Calculated properties

Hf3ZrCo4 (R-3m) was studied in r2SCAN with spin–orbit coupling, where its m_orb(Zr) for M ∥ c equals -0.029 Bohr magnetons and its Zr orbital magnetic moment (spin quantization axis along a) equals -0.034 Bohr magnetons.
Within r2SCAN with spin–orbit coupling, orthorhombic PtRhNiCr (Pmmm, No. 47) is found to have a Ni orbital magnetic moment (spin quantization axis along b) of 0.044 Bohr magnetons, a Rh orbital magnetic moment (spin quantization axis along b) of 0.058 Bohr magnetons and a m_orb(Ni) for M ∥ c of 0.032 Bohr magnetons.